{"compound": "MoPAs", "space_group": "Cm", "method": "SevenNet-0 (machine-learned potential)", "lowest optical phonon frequency at Γ (imaginary shown as negative) [cm⁻¹]": 91.63}
{"compound": "LaPd2Ge3", "space_group": "P6/mmm", "method": "PET-OMat-S (machine-learned potential)", "lowest optical phonon frequency at Γ (imaginary shown as negative) [cm⁻¹]": -31.08}